First-principles data

Formula, Symmetry, Functional, Remark, net magnetic moment μ [Bohr magnetons per atom]
thiodithiazyl dichloride, "P21, #4", r2SCAN+rVV10, -, 0.00
KSnON, "P3m1, #156", r2SCAN+rVV10, -, 0.00
ErV2Ga4, "I4/mmm, #139", PBE, 4f moments left out, 0.00
Ag5SbSe4, "Cmc21, #36", r2SCAN+rVV10, -, 0.00